crystal & space group & theory & result \\
\hline
Ru$_{4}$WLaGe$_{3}$ & I4mm, No. 107 & r2SCAN meta-GGA & shear modulus G 88.9 GPa \\
GaMgLiF$_{6}$ & P$\bar{3}$1c, No. 163 & r2SCAN meta-GGA & shear modulus G 60 GPa; modulus of elasticity 149 GPa \\